[DFT (PBE)] SnSe2, sheet, +3% biaxial strain in its plane: ionization potential = 6.47 eV
[PBEsol+SOC] WSeTe, freestanding sheet, both in-plane lattice constants changed by +1.2%: ionization potential = 4.66 eV
[DFT (PBEsol)] ZrMoS4 (zirconium molybdenum sulfide), freestanding sheet, both in-plane lattice constants changed by +2.4%: ionization potential = 6.24 eV
[PBE+D3(BJ)] Bi3SbSe6, freestanding sheet (remark: doubtful): ionization potential = 5.77 eV
[PBE+D3(BJ)] AgInI2 (silver indium iodide), freestanding sheet: ionization potential = 5.57 eV
[PW91] Pt2HfSSe5, freestanding sheet, εxx = +2%, other strain components zero, x ∥ shortest lattice vector (remark: doubtful): ionization potential = 5.66 eV
[DFT (PBE)] AlBP2, freestanding sheet: ionization potential = 5.25 eV
[DFT (PBE)] Ge2PtS3Se3, freestanding sheet, at the lattice parameters of Sn2PtS3Se3 (remark: doubtful): ionization potential = 5.91 eV
[PBE0@PBE] ZrHfS2Se2, freestanding sheet, both in-plane lattice constants changed by +1.5%: ionization potential = 6.86 eV
[DFT (PBEsol)] PtSe2 (platinum selenide), freestanding sheet, both in-plane lattice constants changed by +1.5%: ionization potential = 5.71 eV
[HSE06@PBE] WTe2, sheet, -0.8% uniaxial strain in its plane, at right angles to a shortest lattice vector (remark: doubtful: the step to a band edge, which was taken from another method's bands, may not hold here): ionization potential = 4.83 eV
[DFT (PBE)] HfZrO4 (hafnium zirconium oxide), freestanding sheet, uniaxially strained in-plane by -1%, normal to a shortest lattice vector: ionization potential = 7.86 eV
[DFT (PBE)] Ti2Se3S, sheet: ionization potential = 6.15 eV
[r2SCAN+rVV10] MoSSe, freestanding sheet, uniaxially strained in-plane by -0.75%, normal to a shortest lattice vector (remark: doubtful): ionization potential = 6.21 eV
[HSE06 hybrid DFT] SnPtS4 (tin platinum sulfide), freestanding sheet, both in-plane lattice constants changed by +1%: ionization potential = 6.88 eV
[r2SCAN+D4] HAlO2, sheet, -1.2% uniaxial strain in its plane, at right angles to a shortest lattice vector: ionization potential = 6.01 eV
[HSE03] GeSnCl4, freestanding sheet, at the lattice parameters of CdSnCl4: ionization potential = 7.33 eV
[DFT (PBE)] ZrSSe, freestanding sheet: ionization potential = 5.82 eV
[PW91] TiHfS2Se2, freestanding sheet, uniaxially strained by +1.5% along a shortest lattice vector: ionization potential = 5.66 eV
[HSE06 hybrid DFT] MoS2 (molybdenum sulfide), freestanding sheet, uniaxially strained by -1.5% along a shortest lattice vector: ionization potential = 6.37 eV
[r2SCAN meta-GGA] In4TeSeS2, freestanding sheet, uniaxially strained in-plane by +1%, normal to a shortest lattice vector (remark: doubtful): ionization potential = 6.13 eV
[BLYP] Mo2S3Se, freestanding sheet, both in-plane lattice constants changed by -1.2% (remark: doubtful): ionization potential = 5.73 eV
[DFT (PBEsol)] CdCl2, sheet, +2% uniaxial strain in its plane, at right angles to a shortest lattice vector: ionization potential = 7.89 eV
[r2SCAN+SOC] MoTe2 (molybdenum telluride), freestanding sheet: ionization potential = 4.87 eV
[HSE06 hybrid DFT] PtS2 (platinum sulfide), freestanding sheet: ionization potential = 7.06 eV
[SCAN] WSe2 (tungsten selenide), freestanding sheet: ionization potential = 5.29 eV
[DFT (PBE)] In2SeS, freestanding sheet (remark: doubtful): ionization potential = 6.42 eV
[DFT-LDA] Bi2S3 (bismuth sulfide), freestanding sheet, uniaxially strained by +1.5% along a shortest lattice vector: ionization potential = 6.46 eV
[DFT (PBE)] Sb2SeTe2, sheet, +2.25% biaxial strain in its plane (remark: doubtful): ionization potential = 5.57 eV
[MS2] Bi2Te3 (bismuth telluride), freestanding sheet, both in-plane lattice constants changed by +1%: ionization potential = 5.53 eV
[LAK] GeSb2Se2Te2, freestanding sheet, uniaxially strained by +1.5% along a shortest lattice vector (remark: doubtful): ionization potential = 5.72 eV
[DFT-LDA] InTe (indium telluride), freestanding sheet: ionization potential = 5.55 eV